Computed values

the third intermediate in the aqueous cleavage of the Si-N bond of Si(NH2)F2-N(SiH3)2 (a cluster model of silicon nitride) by HF2⁻ (3 further explicit waters, etchant at 1 mol/L, associative path; at this point: adduct) was studied in ωB97M-V/SMD//B3LYP-D4, where its Si-N Wiberg bond order (bond to the leaving group) equals 0.59, its q_IAO(central Si) equals 1.90 e, its q_IAO(leaving N) equals -1.34 e and its WBI(Si–O, new bond) equals 0.48. One impact of a neutral 14.3 eV Xe atom on uncovered Pt(111) substrate (polar angle of incidence 45°, impact parameters of 1.37 Å and 0.74 Å with respect to two first-layer Pt atoms, surface temperature 0 K, evaluated when the force on the projectile peaks) was studied in RPBE on r2SCAN geometries (remark: not checked against measurements; one trajectory, not a mean), where its potential energy relative to the slab at rest and the projectile at infinity equals 5.96 eV. Within RPBE on rescaled rev-vdW-DF2 geometries, N substituting for one Si atom in the outermost atomic layer of Si-terminated NbSi₂(101̄2) (N moves off-site on relaxation) (remark: the same calculation in rev-vdW-DF2 missed its lab check on pure metals) is found to have an energy change on replacing one silicon atom with nitrogen drawn from gaseous NH₃ less 3/2 H₂, the removed atom going to solid silicon of 1.33 eV and an energy change on moving the impurity to this site from an equivalent site 4.1 Å below the surface of -2.13 eV. Within PBE0-D3(BJ)/SMD//B3LYP-D4 with no outer waters, the complexation of aqueous [Sb(OH)₃] by C₃H₄O₄ to form [Sb(C₃H₂O₄)(OH)(H₂O)] with loss of H₂O (ligand, in any protonation state: malonate) (remark: not checked against measurements, and ωB97M-V/SMD's mean absolute error on binding constants is 8.1 log units) is found to have a log K_eq at 25 °C of 0.7. a missing O atom near the interface of Al₂O₃ with 4H-SiC(0001) (3.1 Å into the amorphous Al2O3 from interface 2, the C face, (000-1), of 4H-SiC against Al2O3, at a site bonded to 3 Al, Fermi level at the VBM of 4H-SiC, against O2 molecules) was studied in HSE06 (remark: one site in one model; not checked against measurements), where its defect formation energy in charge state +1 equals 3.93 eV. AlH(CH3)Cl adsorbed on Al-terminated θ-CuAl2(001) was studied in rev-vdW-DF2, where its shortest Al(adsorbate)–Al(surface) bond length equals 2.62 angstrom, its shortest Cl-Al distance (adsorbate Cl, surface Al) equals 2.46 angstrom, its shortest H-Al distance (adsorbate H, surface Al) equals 1.75 angstrom, its d(Al–C) in the adsorbate equals 1.96 angstrom, its d(C–H) in the adsorbate equals 1.10 angstrom and its d(Al–Cl) in the adsorbate equals 2.28 angstrom. the cleavage of adsorbed SiHBr₂ into adsorbed SiHBr and one Br adatom on the Si-terminated (021) face of TiSi₂ in the C49 structure (lattice constants ordered a < c < b) was studied in r2SCAN+rVV10//rev-vdW-DF2 (remark: the same calculation in rev-vdW-DF2 missed its lab check; the surface itself rearranges; no saddle, as the path falls straight to the products), where its energy barrier of the proposed pathway from the adsorbed reactant equals 0.18 eV. the gas-phase reaction InH2(NEtMe) → InH + HNEtMe was studied in ωB97M(2)//PBE0-D3(BJ) (remark: not checked against measurements), where its ΔH_rxn at 298 K equals 24.9 kJ/mol. Within optB86b-vdW, an R-type BN homobilayer with Ab Bc stacking (under a normal load of 8 GPa, stacking sequence read from the bottom, uppercase = anion) (remark: not checked against measurements; sensitive to the choice of valence shells) is found to have an interlayer separation measured between the facing planes of atoms of 2.889 angstrom. interstitial C at the Σ3 (112)[1-10] symmetric tilt grain boundary in L12 Al3Sc (0.61 solutes per nm² of boundary) was studied in r²SCAN (remark: not checked against measurements), where its segregation energy at the most favourable site relative to the corresponding bulk Al₃Sc site, negative if bound equals -0.79 eV. the decomposition SiClI₂* → SiI₂* + Cl* over Ni-terminated δ-Ni₂Si(100), indexed with b < a < c was studied in RPBE//rev-vdW-DF2 (remark: not checked against measurements; a bond is so stretched that an adsorbate may be little more than its pieces), where its reaction energy at infinite separation of the adsorbed species equals 0.04 eV. An In atom (with a share of the trapped electrons; neighbours O at 2.10, 2.27 and 2.53 Å; nearest metal Zn at 2.60 Å; 3.08 Å from the defect) at interstitial H (charge -1; as a hydroxyl; nearest metals In at 2.6 Å, In at 2.6 Å, Ga at 2.6 Å, In at 3.0 Å and In at 3.1 Å) in In-Ga-Zn oxide (amorphous, 2:1:1 metal atomic ratio) was studied in r²SCAN (remark: not checked against measurements; a learned potential made the glass; it may ionize in a larger cell; metals trap two of the electrons, and in HSE06 such forms are almost never as stable as charge +1; includes a lasting rearrangement of the glass; without the cell's charged background, about 0.2 eV higher per unit of positive charge; with the core hole its sign may differ), where its initial-state In 1s core-level binding energy shift relative to the In average in the defect-free film equals 0.24 eV and its initial-state In 1s core-level shift (CLS) from the same atom's binding energy in the pristine structure equals -0.03 eV. the RP-type layered perovskite Ba₂ZrO₄ (film orientation: (001), biaxial strain: 0%, space group: I4/mmm, axes: ideal Ruddlesden-Popper cell with a ≤ b) was studied in r2SCAN+rVV10 (remark: not checked against measurements; functionals give different space groups), where its a equals 4.182 angstrom, its unit cell parameter b equals 4.182 angstrom, its length of lattice vector c equals 13.436 angstrom, its volume per formula unit equals 117.51 Å3 and its average bond angle at anions shared by neighboring octahedra equals 180.0 °. the reaction AlH(CH3)2* → Al(CH3)2* + H* on Al/Ni-terminated NiAl(110) precovered with 8.5 CO per nm² (0.94 nm² cell) was studied in optB88-vdW//rev-vdW-DF2 (remark: the same calculation in rev-vdW-DF2 missed its lab check on clean surfaces' barriers; the products may have a lower form, or attract), where its reverse activation energy relative to the separately adsorbed products equals 0.47 eV. Within HSE06, a vacancy of Zn in InGaZnO4 (P2/m) (Ga and Zn ordered in rows, charge +1, spin 1/2, about C1 symmetry, nucleus: O with 2 Ga at 1.82 to 1.99 Å and 1 Zn at 1.92 Å, 2.93 Å from the atom with the most spin) (remark: the state is in doubt) is found to have a principal component of A(¹⁷O) with the smallest absolute value of -0.59 MHz, a ¹⁷O HFC principal value A_ii (second largest in magnitude) of -0.72 MHz, a largest-magnitude principal value of the ¹⁷O hyperfine tensor of -7.70 MHz and a core spin-polarisation contribution to A_iso(¹⁷O) of 1.76 MHz. a parallel bilayer of H-WTe2 on H-MoTe2 in AbA CaC stacking (stacking notation starts at the bottom, capitals mark anions, common in-plane lattice imposed on the layers) was studied in rev-vdW-DF2 (remark: not checked against measurements; sensitive to the choice of valence shells), where its energy relative to AbA BcB stacking equals -2.49 meV per unit cell and its interlayer separation measured between the facing planes of atoms equals 3.443 angstrom. BuPO3H2 adsorbed on Si(100)-(2×1), with one H on each dimer atom (intact molecule, surface coverage 0.42 nm^-2) was studied in r2SCAN+rVV10, where its adsorbate net charge from Bader analysis equals -0.05 e and its adsorption-induced change in vacuum level, ΔE_vac equals -0.17 eV. The etch step (*O)3Si(SH) + HF(g) → (*O)3SiF + H2S(g) (HF replacing SH) on α-cristobalite SiO₂ cut along the (101) plane and hydroxylated to 4.9 Q³ Si–OH groups per nm² (in-plane cell area of 1.63 nm²) was studied in r2SCAN+rVV10, where its highest occupied energy level of the slab relative to vacuum after the reaction step and removal of any gaseous product equals -8.16 eV, its position of the slab's lowest empty electronic level after the step and loss of any gaseous product (vacuum level set to zero) equals -1.57 eV and its outward dipole difference per cell, μ_final − μ_initial, between the surfaces after and before the step, with any gaseous product desorbed equals 0.10 e Å. Within transition-state theory on r2SCAN+rVV10, the reaction Si-Si + HF → Si-F + H-Si of one molecule with one Si-Si bond in silicon-rich hydrogenated amorphous silicon nitride (SiN:H) with 13% H (modelled as Si52N56H16) (at one 2.34 Å bond picked as typical, with the attacked Si bonded to 3 N and 1 Si, and the leaving Si to 3 N and 1 Si at angles of 94°, 101° and 129° to the bond) (remark: not checked against measurements; the glass is a bond-switching model; other bonds change too; the highest of 2 saddles; no tunnelling or back reaction) is found to have a log₁₀(k_0/s⁻¹) at 25 °C, with the zero-point term absorbed into the prefactor k_0 of 13.9, a log10 of the first-order rate constant in s⁻¹ at 400 °C for a molecule adjacent to the bond of -1.9, a log10 of the reaction rate per bond in s⁻¹ at 400 °C, in equilibrium with the gas at 1 bar of -6.7, a log₁₀(k_0/s⁻¹) at 400 °C, with the zero-point term absorbed into the prefactor k_0 of 13.3, a log10 of the first-order rate constant in s⁻¹ at 900 °C for a molecule adjacent to the bond of 4.4 and a log10 of the reaction rate per bond in s⁻¹ at 900 °C, in equilibrium with the gas at 1 bar of -1.4. Al₂Ba₃Ge₂ (Immm, #71) (r²SCAN geometry, a < b < c setting) was studied in LAK, where its ρλ along the a axis at constant λ equals 25.8 ×10⁻¹⁶ Ω m², its ρ₀λ product along b (constant mean free path approximation) equals 43.7 ×10⁻¹⁶ Ω m², its ρ₀λ product along c (constant mean free path approximation) equals 432 ×10⁻¹⁶ Ω m² and its ρλ product (constant mean free path, from the direction-averaged conductivity) equals 46.9 ×10⁻¹⁶ Ω m². A vacant hafnium site (Va_Hf) in zircon-type HfO₄Si (spin-polarized, total moment 1 μB at charge state -1 and 0 μB at charge state -2) was studied in r²SCAN (remark: one charge is never the lowest (negative U); from an extrapolated curve; such values missed their lab check), where its relaxation energy in charge state -1, from the equilibrium geometry of charge state -2 equals 0.59 eV and its S_HR in charge state -1, from the geometry of charge state -2 equals 13. The oxygen–phosphorus complex (Oᵢ–P_Si) in 4H-CSi (P6₃mc, #186) (most favourable atomic arrangement for each defect charge) was studied in r²SCAN (remark: not checked against measurements), where its minimum eigenvalue of the elastic dipole tensor P(q = -1), electron chemical potential at the VBM (positive for a defect that expands the host) equals 7.3 eV, its intermediate principal double-force moment of the defect (elastic dipole, positive = expansive), charge -1, Fermi level at the top of the valence band equals 9.9 eV and its maximum principal elastic dipole, charge -1, E_F − E_VBM = 0 (positive for expansion) equals 14.2 eV. Within ωB97M(2)//PBE0-D3(BJ), the gas-phase reaction Se(iBu)Cl → SeCl + iBu is found to have a BDE at 298 K of 268.5 kJ/mol. Within r2SCAN+rVV10, Si0.5Ge0.5(100)-(2×1), with one H on each dimer atom, after adsorbing 3.3 HF per nm² (1.23 nm² cell) (remark: a rebuilt layer, which a real surface needn't reach; from a provisional projection; one random arrangement of the alloy) is found to have a mean ICOHP of the intact back bonds to Ge, Si before the modification (surface Ge bonded to 1 H of the added atoms) of -5.30 eV and a mean ICOHP of the intact back bonds to Ge, Si after the modification (surface Ge bonded to 1 H of the added atoms) of -5.44 eV. Within r2SCAN+rVV10, calcium and hafnium co-doped GaN, hexagonal BN-like polymorph with planarity enforced, 16.7% and 16.7% of cation sites respectively (zero pressure, one Ga₃₂Ca₈Hf₈N₄₈ SQS) is found to have a V per cation of 24.68 Å3 and a c-to-a ratio of 1.333. the gas-phase reaction TiH(OiPr)3 → Ti(OiPr)2 + iPrOH was studied in transition-state theory on ωB97M(2)//PBE0-D3(BJ) (remark: not checked against measurements; the saddle lies below the separated products; the program warned about an electronic state; the products need a change of spin), where its log10 of the high-pressure-limit rate constant in s⁻¹ at 200 °C equals -13.5, its log10 of the high-pressure-limit rate constant in s⁻¹ at 300 °C equals -8.8 and its log10 of the high-pressure-limit rate constant in s⁻¹ at 400 °C equals -5.5. gaseous SiEt3Cl (name: chlorotriethylsilane) was studied in ωB97X-D3(BJ), where its zero-point energy E_ZP equals 5.465 eV. Sodium replacing gallium (Na_Ga) in wurtzite GaN (spin-polarized, total moment 1 μB at charge state -1 and 0 μB at charge state -2) was studied in HSE06 (remark: from an extrapolated curve; such barriers missed their lab check, and real ones can be far lower), where its hole capture barrier E_b (classical, CCD, initial charge state q = -2) equals 0.45 eV. a freestanding (100)-oriented nonpolar Pbcn Hf₀.₅Zr₀.₅O₂ thin film with a thickness of 5 cation layers (Miller indices referred to a 4.9 × 5.7 × 5.2 Å cell, alternating Hf and Zr planes, clean surface) was studied in one-shot HSE06 on r2SCAN+rVV10 orbitals and geometries (remark: not checked against measurements), where its surface energy per unit area (mean of both faces) equals 1.89 J m-2, its energy with respect to the bulk monoclinic (P21/c) phase equals 780.7 meV per cation and its parent-crystal ΔE vs. bulk monoclinic (P21/c) equals 82.2 meV per cation. Within r2SCAN + defect scattering theory, off-center F on Ni's site in Ni2Al3 (P-3m1) (remark: not checked against measurements) is found to have an isotropic average of the dilute-limit defect resistivity per at.% of 23.9 μΩ cm per at.%, a specific residual resistivity along the a axis (dilute limit) of 19.5 μΩ cm per at.% and an out-of-plane (c-axis) residual resistivity per at.%, dilute limit of 32.6 μΩ cm per at.%. the gas-phase dissociative ionization e⁻ + GaMe3(NMe3) → GaMe2(NMe3)⁺ + CH3 + 2 e⁻ was studied in B2GP-PLYP-D3(BJ)//ωB97X-D3(BJ) (remark: not checked against measurements), where its thermodynamic energy threshold E_thr at 0 K equals 7.96 eV. Within r2SCAN+rVV10, monoclinic (P21/c) Hf0.5Zr0.5O2 with Al on 6.25% of the cation sites and compensating vacancies on 1.56% of the O sites (clamped to the polar phase's (001) plane at -2% biaxial strain, in its own lowest orientation, one quasi-random Hf15Zr15Al2O63 cell) is found to have an Al effective coordination number of 5.2, a mean bond distance of Al to its bonded neighbours of 1.922 angstrom, a Hf effective coordination number of 6.6, a mean bond distance of Hf to its bonded neighbours of 2.108 angstrom, a Zr effective coordination number of 6.5 and a mean bond distance of Zr to its bonded neighbours of 2.113 angstrom.